## In7As3Sb4 (R3m), Sn substituting for Sb (site 4 of 4), 8.33% Sn
GGA-PBEsol results
remark: doubtful
net magnetic moment of the simulation cell (spin only): 0.000 Bohr magnetons
maximum local spin moment: 0.000 Bohr magnetons

## O$_{4}$RhScZn (Imma), neutral v$_\text{Zn}$, supercell of 28 atoms
r²SCAN results
net magnetic moment of the simulation cell (spin only): 1.96 Bohr magnetons
maximum local spin moment: 0.322 Bohr magnetons